Simulation summary

compound & system & functional & remark & Φ$_{Bn}$(P↑) − Φ$_{Bn}$(P↓), averaged over both interfaces [eV] & energy difference between polarization states (up minus down) [J/m²] \\
\hline
short-circuited Ru(0001)/Pca2_1-Hf$_{0.5}$Zr$_{0.5}$O$_{2}$(111)/Ru(0001) heterostructure & 6 cation planes thick, ordered alloy, hcp Ru strained to fit the film, abrupt single-domain model, polarization counted from cubic fluorite, with Nb in place of all the outermost cations and 1/2 O added for each outermost cation at its top interface & RPBE on r2SCAN+rVV10 geometries & not checked against measurements & 0.11 & 0.09 \\